DFT results

Calculations on a TaW₃Mo₄(0 1 0) slab in Immm (d_slab = 11.2 Å) with HISS yield a computed E_gap of 0.00 eV.